Calculated properties

| compound | space group | system | functional | result |
|---|---|---|---|---|
| Ca2CdI6 | P-31m | sheet, 2-layer stack | HSE06+D3 | valence band maximum below the vacuum level 7.4 eV |
| BaAlGeF | P4/nmm | neutral native Ba interstitial, periodic cell with 32 atoms | DFT-HSE06 | calculated HOMO-LUMO gap 0.000 eV |
| CoNi4Cu3 | P3m1 | - | SOGGA | density of states within about 0.2 eV of the Fermi energy 1.208 states/eV per atom; spin polarisation near the Fermi level -68.89 %; maximum spin magnetic moment on a single atom 1.632 μB |
| ZrIr2Si | Cmcm | - | DFT-PBEsol | wavenumber of the lowest-lying optical phonon at the Brillouin zone centre (negative if imaginary) 89.25 1/cm |